Crystal; Space group; Case; Theory; Remark; Result; measured
YScPa2O8; P-42m; -; r²SCAN; -; energy of formation -3.95 eV per atom; -
CuSc2O3(TeO3); Pc; -; r²SCAN+rVV10; -; volume 12.5 Å³ per atom; -
L12 PtNi3; #221; double counting: fixed, bands: pbesol, kelvin: 600; PBEsol+DMFT at 600 K with a fixed double counting, paramagnetic; -; "paramagnet's gap by DMFT 0.0 eV; mass enhancement by DMFT 1.78; electronic heat capacity coefficient γ by DMFT, per formula unit 36.5 mJ/(mol K²); paramagnet's largest lasting local moment along one axis by DMFT 0.30 μB; largest instantaneous local moment along one axis by DMFT 1.06 μB"; -
Ag2IrGa; Fm-3m; -; r²SCAN; -; energy of formation 0.35 eV per atom; -
Cu2Ni2Co; #166; -; r²SCAN; -; bulk modulus 197 GPa; -
MoSe; P63/m; -; r²SCAN+rVV10; -; volume 22.7 Å³ per atom; -
HfN (hafnium nitride); #194; -; r²SCAN; -; "density 13.75 g/cm³; energy above competing phases -61 meV/atom; cohesive energy 7.49 eV/atom; states at Fermi level 0.10 per eV per atom"; "HfN (Fm-3m): density 14 g/cm³ (theoretical density); HfN (NaCl type, Fm-3m): cohesive energy 7.99 eV per atom"
Au6Ti; #12; compare: mixture; BEEF-vdW; -; "formation energy in BEEF-vdW -0.157 eV per atom; spread of the formation energy over BEEF-vdW's ensemble 0.090 eV per atom; spread of the energy above the mixture of its competing phases 2 meV per atom; share of the ensemble in which it lies below the mixture of its competing phases 0.00 %"; -
MoHf3As6; #162; -; r²SCAN+rVV10; the magnetic order is undecided; "largest atomic moment 0.50 μB; magnetisation 0.00 T; size of the spin polarisation at Fermi level 0.00 %; lead of parallel spins over the best other order -3 meV per magnetic atom"; -
Sb2B3N3Te2Br2; P321; -; diffusion Monte Carlo on cohesion (with LDA's fixed nodes); -; cohesive energy by diffusion Monte Carlo 4.66 eV per atom; -
NiZn2Al; Amm2; no spin; r²SCAN; -; volume 13.6 Å³ per atom; -
Fe2Sr3B4C4AsP; #41; -; r²SCAN; -; lead of parallel spins over the best other order -278 meV per magnetic atom; -
Ta3TiBa4O12; #123; plane: (0 0 1), along: 1 0 0; r²SCAN; -; "ideal shear strength of the (001) planes along a 29.4 GPa; shear strain at the peak stress 32 %"; -
OsMg2TlO6; #146; -; HSE; -; "calculated least direct gap 2.30 eV; density 7.96 g/cm³; energy above competing phases 33 meV/atom"; -
SnLu2O4; #59; -; r²SCAN+rVV10; -; energy of formation -3.04 eV per atom; -
BiI3-type arsenic triiodide; -; -; HSE; -; calculated band gap 2.94 eV; band gap 2.08 eV (293 K, indirect, optical absorption)